First-principles data

- Ag1 Ge1 Hf1 (I4/mmm): r2SCAN germanium 4p occupation number per atom 3.2, germanium 4p band centre (filled states only, Fermi level at zero) -3.27 eV
- Hf1 Re1 Si2 (Pbam): r2SCAN average volume of hafnium atoms by Bader partitioning 13.1 Å3, average volume of rhenium atoms by Bader partitioning 18.5 Å3, average volume of silicon atoms by Bader partitioning 15.0 Å3